Calculated properties

| Crystal | Space group | System | Method | Remark | Result |
|---|---|---|---|---|---|
| hexagonal gallium mononitride | - | point defect $\mathrm{Fe_{Ga}}$, charge 0, spin 5/2, about C3v symmetry, nucleus: N with 3 Ga at 1.94 to 1.95 Å and 1 Fe at 1.96 Å, 1.96 Å from the atom with the most spin, mean of 3 alike | r²SCAN on HSE06 geometries | - | quadrupole coupling eQVzz/h of ¹⁴N -0.76 MHz; net spin on the atom (in its Voronoi cell) 0.185 electrons |
| wurtzite aluminium nitride | P6$_{3}$mc, #186 | point defect $\mathrm{Al_{N}}$, charge 0, spin 1, about C3v symmetry, nucleus: N with 4 Al at 1.87 to 1.92 Å, 3.17 Å from the atom with the most spin, mean of 6 alike | r²SCAN on HSE06 geometries | the sign means little, as η is near 1 | quadrupole coupling eQVzz/h of ¹⁴N 0.36 MHz |
| β-trisilicon tetranitride | - | ($\mathrm{C_{N}}$–$\mathrm{O_{i}}$) defect complex, charge +2, spin 1/2, on the N site with 3 Si at a mean 1.73 Å, about C1 symmetry, nucleus: N with 3 Si at 1.70 to 1.77 Å, 2.87 Å from the atom with the most spin | r²SCAN on HSE06 geometries | - | quadrupole coupling eQVzz/h of ¹⁴N -2.12 MHz; net spin on the atom (in its Voronoi cell) 0.037 electrons |
| Si2N2O | Cmc21 | Cu on Si's site, charge 0, spin 3/2, about C1 symmetry, nucleus: N with 2 Si at 1.71 Å and 1 Cu at 1.88 Å, 1.88 Å from the atom with the most spin | r²SCAN on HSE06 geometries | - | quadrupole coupling eQVzz/h of ¹⁴N 1.73 MHz; net spin on the atom (in its Voronoi cell) 0.427 electrons |
| hexagonal boron nitride | - | ($\mathrm{V_{B}}$–$\mathrm{V_{N}}$) defect complex, at the measured lattice, charge -1, spin 1/2, about C2v symmetry, nucleus: N with 3 B at 1.43 to 1.47 Å, 2.49 Å from the atom with the most spin, mean of 2 alike | r²SCAN on HSE06 geometries | - | quadrupole coupling eQVzz/h of ¹⁴N -0.08 MHz; net spin on the atom (in its Voronoi cell) 0.019 electrons |
| monoclinic HfO2 | P21/c | Si on Hf's site next to interstitial N, charge 0, spin 1/2, about C1 symmetry, nucleus: N with 1 O at 1.33 Å, 1 Si at 1.87 Å and 2 Hf at 2.32 to 2.77 Å, part of the defect and with the most spin | r²SCAN on HSE06 geometries | this charge is never the stable one | quadrupole coupling eQVzz/h of ¹⁴N -5.25 MHz; net spin on the atom (in its Voronoi cell) 0.706 electrons |
| wurtzite zinc monoxide | P6$_{3}$mc, #186 | ($\mathrm{N_{O}}$–$\mathrm{H_{i}}$) defect complex, charge +1, spin 1/2, about Cs symmetry, nucleus: N with 1 H at 1.03 Å and 3 Zn at 1.98 to 2.30 Å, part of the defect and with the most spin | HSE06 | the sign means little, as η is near 1 | quadrupole coupling eQVzz/h of ¹⁴N 4.78 MHz; field-gradient asymmetry η 0.97 |